Simulation summary

Compound  Case  Method  Mean bond length of W [Å]
Pca2₁ ZrO₂ with Ca on 6.25% and W on 6.25% of the cation sites  zero stress, one Zr₂₈Ca₂W₂O₆₄ special quasirandom structure (SQS)  r2SCAN+rVV10  1.967